Computed values

At the DFT (r2SCAN) level, Y8AgGe5 (I-4) shows a ρλ along the worst axis of 85.1 ×10⁻¹⁶ Ω m².
According to DFT (r2SCAN), Zr3Si2 (P4/mbm) has a ρλ along the worst axis of 15.4 ×10⁻¹⁶ Ω m².
According to DFT (r2SCAN), Sr2Au3Sn6 (P-62m) has a ρλ along the worst axis of 34.4 ×10⁻¹⁶ Ω m².
At the DFT (r2SCAN) level, CrAl6 (Cmcm) shows a ρλ along the worst axis of 40.9 ×10⁻¹⁶ Ω m².
At the DFT (r2SCAN) level, Cr3Pt5 (Cmmm) shows a ρλ along the worst axis of 10.4 ×10⁻¹⁶ Ω m² and a current spin polarization of -1 %.
According to DFT (r2SCAN), YMn2Al (Pmc2_1) has a ρλ along the worst axis of 318 ×10⁻¹⁶ Ω m².
At the r2SCAN+rVV10 level, Y5As4Te (Immm) shows a ρλ along the worst axis of 49.2 ×10⁻¹⁶ Ω m².
According to DFT (r2SCAN), LaCe2Cu2Al7 (R-3m) has a ρλ along the worst axis of 32.1 ×10⁻¹⁶ Ω m².
At the DFT (r2SCAN) level, ScTaFe2 (P4/mmm) shows a ρλ along the worst axis of 41.1 ×10⁻¹⁶ Ω m².
According to DFT (r2SCAN), Ba3LaAu2Ga6 (P6/mmm) has a ρλ along the worst axis of 22.9 ×10⁻¹⁶ Ω m².
At the DFT (r2SCAN) level, YbFe6Ge6 (P6/mmm) shows a ρλ along the worst axis of 48.2 ×10⁻¹⁶ Ω m².
According to DFT (r2SCAN), HfPd2Si2 (I4/mmm) has a ρλ along the worst axis of 13.5 ×10⁻¹⁶ Ω m².
At the DFT (r2SCAN) level, MgCuZn (Imma) shows a ρλ along the worst axis of 13.4 ×10⁻¹⁶ Ω m².
According to DFT (r2SCAN), Mg3Cu2Ga9 (Immm) has a ρλ along the worst axis of 17.6 ×10⁻¹⁶ Ω m².
At the DFT (r2SCAN) level, TiNiRuRh (Pmmm) shows a ρλ along the worst axis of 8.42 ×10⁻¹⁶ Ω m².
At the DFT (r2SCAN) level, Sc5GeSe5 (C2/m) shows a ρλ along the worst axis of 40.4 ×10⁻¹⁶ Ω m².